Calculated properties

Formula	Space group	Case	Functional	Result	expt.
TaGe2	P6222	-	DFT (r2SCAN)	calculated density 11.26 g cm⁻³; cohesive energy (E$_{coh}$) 5.41 eV atom⁻¹; electronic density of states at the Fermi level N(E$_F$) 0.389 per eV per atom	density 11.392 g/cm³ (CrSi2 type, X-ray density)
Nb$_8$PdCo$_7$La$_8$Ca$_8$O$_{48}$	No. 1	-	hybrid DFT (HSE06)	calculated density 5.77 g cm⁻³; formation energy with respect to competing phases 22 meV/atom	-
ZrGe$_2$O$_6$	No. 60	-	DFT (r2SCAN)	calculated density 6.18 g cm⁻³; formation energy with respect to competing phases 34 meV/atom; cohesive energy (E$_{coh}$) 5.83 eV atom⁻¹	-
Ir$_4$Co	No. 87	-	DFT (r2SCAN)	calculated density 20.15 g cm⁻³; formation energy with respect to competing phases 6 meV/atom; cohesive energy (E$_{coh}$) 6.64 eV atom⁻¹; electronic density of states at the Fermi level N(E$_F$) 0.77 per eV per atom	-
BaNd2Cr2O7	I4/mmm	-	DFT (r2SCAN)	calculated density 6.97 g cm⁻³; formation energy with respect to competing phases -29 meV/atom	-
WHfN$_2$	No. 62	-	DFT (r2SCAN)	calculated density 14.89 g cm⁻³; formation energy with respect to competing phases 147 meV/atom; cohesive energy (E$_{coh}$) 7.13 eV atom⁻¹; electronic density of states at the Fermi level N(E$_F$) 0.26 per eV per atom	-
AlCr$_8$Ta$_3$	No. 156	-	DFT (r2SCAN)	calculated density 10.18 g cm⁻³; formation energy with respect to competing phases 145 meV/atom; cohesive energy (E$_{coh}$) 4.52 eV atom⁻¹; electronic density of states at the Fermi level N(E$_F$) 0.51 per eV per atom	-
cubic vanadium nitride	-	no spin	DFT (r2SCAN)	calculated density 6.26 g cm⁻³; cohesive energy (E$_{coh}$) 5.88 eV atom⁻¹; electronic density of states at the Fermi level N(E$_F$) 0.828 per eV per atom	VN (Fm-3m): cohesive energy 293 kcal/mol, or 6.35 eV per atom; VN (face-centred cubic, Fm-3m): density 6.13 g/cm³
GaRhBa$_2$	No. 160	-	r2SCAN+rVV10	calculated density 5.12 g cm⁻³; formation energy with respect to competing phases 22 meV/atom; cohesive energy (E$_{coh}$) 3.79 eV atom⁻¹; electronic density of states at the Fermi level N(E$_F$) 0.94 per eV per atom	-
HfSrP$_2$	No. 166	-	DFT (r2SCAN)	calculated density 5.99 g cm⁻³; formation energy with respect to competing phases -57 meV/atom; cohesive energy (E$_{coh}$) 5.13 eV atom⁻¹; electronic density of states at the Fermi level N(E$_F$) 0.09 per eV per atom	-
Ag2Ga2TeSe3	C2	-	DFT (r2SCAN)	calculated density 5.69 g cm⁻³; formation energy with respect to competing phases 9 meV/atom; cohesive energy (E$_{coh}$) 3.14 eV atom⁻¹	-
TiAcO$_3$	No. 221	-	DFT (r2SCAN)	calculated density 8.40 g cm⁻³; formation energy with respect to competing phases 5 meV/atom; cohesive energy (E$_{coh}$) 6.85 eV atom⁻¹; electronic density of states at the Fermi level N(E$_F$) 0.35 per eV per atom	-